First-principles data

Q: What does r²SCAN give for a Zn atom (neighbours O at 1.97, 1.98 and 2.01 Å; H at 1.58 Å; nearest metal Zn at 2.72 Å; 1.58 Å from the defect) at interstitial H (charge -1; as H on metal; nearest metals Zn at 1.6 Å, Zn at 1.8 Å, Zn at 2.2 Å, Zn at 3.3 Å and Zn at 3.3 Å) in amorphous oxide of In and Zn in the atomic ratio 1:5 (remark: not checked against measurements; a learned potential made the glass; usually not the lowest form at this charge; includes a lasting rearrangement of the glass; without the cell's charged background, about 0.2 eV higher per unit of positive charge; with the core hole its sign may differ)?
A: The initial-state Zn 1s binding-energy shift (relative to its element's mean in the defect-free film) is 0.49 eV and the initial-state Zn 1s binding-energy shift (relative to the same atom without the defect) is 0.34 eV.

Task: estimate the HSE06 on r2SCAN+rVV10 geometries result for polar orthorhombic (Pca21) HfO2 with La on 6.25% of the cation sites and V on 6.25% of the cation sites (mechanically free, single SQS configuration Hf28La2V2O64, uniform polarization flip, spacer layers turn polar and polar layers turn into spacers) (remark: not checked against measurements; may be too low, as this method's own top may lie elsewhere; another path to the same state is lower).
Answer: switching barrier 5.1 meV per formula unit